First-principles data

YNi2Cu3 in P6/mmm
functional: r²SCAN
plasma energy: 4.1 eV
root mean square Fermi speed: 0.54 ×10⁶ m/s
coupling weighted logarithmic mean phonon energy: 16 meV
coupling weighted root mean square phonon energy: 18 meV
lambda times mean square phonon energy: 48 meV²
phonon energy below which half of lambda lies: 16 meV

CaRh2Ge2 in I4/mmm
functional: r²SCAN
plasma energy: 4.3 eV
root mean square Fermi speed: 0.70 ×10⁶ m/s
states of both spins at Fermi level: 0.27 per eV per atom
electron phonon coupling lambda: 0.21
transport electron phonon coupling: 0.22
phonon energy below which half of the transport coupling lies: 17 meV

SrPt5 in P6/mmm
functional: r²SCAN
plasma energy (a): 4.5 eV
plasma energy (c): 5.5 eV

Sc2MgIr4Ga in P4/mmm
functional: PBEsol with spin–orbit coupling
plasma energy: 4.6 eV
root mean square Fermi speed: 0.62 ×10⁶ m/s
coupling weighted logarithmic mean phonon energy: 16 meV
coupling weighted root mean square phonon energy: 20 meV
lambda times mean square phonon energy: 64 meV²
phonon energy below which half of lambda lies: 14 meV